Computed values

Task: estimate the r2SCAN on HSE06 geometries result for a Ca substitutional on Al adjacent to an interstitial H atom (Ca(Al)–H(i)) in AlN (charge +1, spin 1/2, about C1 symmetry, nucleus: N with 3 Al at 1.90 to 1.94 Å and 1 Ca at 2.24 Å, with the most spin) (remark: in a test radical the isotropic part was over 25% off the all-electron value).
Answer: isotropic ¹⁴N hyperfine coupling a 42.1 MHz and axial ¹⁴N hyperfine coupling b (A∥ = a + 2b) 33.7 MHz